Mg5Se2Te3 [I-4m2], -0.8% uniaxial strain along [001]
functional: r2SCAN meta-GGA
lowest ω_opt(Γ) (< 0 if imaginary): 42.71 cm⁻¹
average ε∞: 4.742
long-wavelength refractive index n∞ averaged over polarisation directions: 2.178
double refraction (ne − no): 0.001

BaO3 [Aea2], at 2.5 GPa
functional: optB88-vdW
lowest ω_opt(Γ) (< 0 if imaginary): 31.30 cm⁻¹

Ti3NbPd2 [P4/mmm]
functional: r2SCAN meta-GGA
lowest ω_opt(Γ) (< 0 if imaginary): 83.16 cm⁻¹

MgCu2GeSeTe3 [Cm], on the lattice of MgCu2SiSeTe3
functional: GGA-PBEsol
lowest ω_opt(Γ) (< 0 if imaginary): 37.91 cm⁻¹

VAuAl [P6_3/mmc]
functional: HSE12
remark: not the ground state
lowest ω_opt(Γ) (< 0 if imaginary): 77.08 cm⁻¹

TlGa2Al3As6 [P3m1]
functional: PET-OMat-S (machine-learned potential)
lowest ω_opt(Γ) (< 0 if imaginary): 21.91 cm⁻¹

In2PbBi2 [C2/m]
functional: r2SCAN meta-GGA
lowest ω_opt(Γ) (< 0 if imaginary): 14.75 cm⁻¹

SrPbCdO2Br2 [Cm]
functional: SevenNet-l3i5 (machine-learned potential)
lowest ω_opt(Γ) (< 0 if imaginary): 45.79 cm⁻¹

KMgCuSe2 [P2/c], at 6 GPa
functional: GGA-PBEsol
remark: doubtful: two programs disagree under PBEsol
lowest ω_opt(Γ) (< 0 if imaginary): -47.44 cm⁻¹

Cs2AuAlH6 [Cm], on the lattice of Cs2AuGaH6
functional: r2SCAN meta-GGA
lowest ω_opt(Γ) (< 0 if imaginary): 35.75 cm⁻¹

CdI2-type HfSe2
functional: PET-MAD-S 1.6+D3(BJ) (machine-learned potential)
lowest ω_opt(Γ) (< 0 if imaginary): 111.5 cm⁻¹

NbRhCu4 [F-43m], at 9 GPa
functional: GGA-PBEsol
lowest ω_opt(Γ) (< 0 if imaginary): 105.6 cm⁻¹

CsLiNiF6 [P312]
functional: r2SCAN meta-GGA
lowest ω_opt(Γ) (< 0 if imaginary): 51.03 cm⁻¹

Zn3Al [P-6m2]
functional: HSE06 hybrid DFT
lowest ω_opt(Γ) (< 0 if imaginary): 41.08 cm⁻¹

AuAgCl6 [R-3], -0.5% biaxial strain in the (0001) plane
functional: PBEsol+D3(BJ)-ATM
lowest ω_opt(Γ) (< 0 if imaginary): 57.82 cm⁻¹

Ca2OS [R-3m]
functional: DFT-LDA
lowest ω_opt(Γ) (< 0 if imaginary): 175.3 cm⁻¹